interstitial O near the interface of amorphous Al2O3 on amorphous InGaZnO4, 5.0 Å into the amorphous Al2O3 from interface 2, bonded to 1 O at charge +2, bonded to 3 Al at charge -2 by TASK (remark: one site in one model; its depth differs with its charge; the same calculation in HSE06 missed its lab check) => Et − Ev (0/-2), a-InGaZnO4 1.01 eV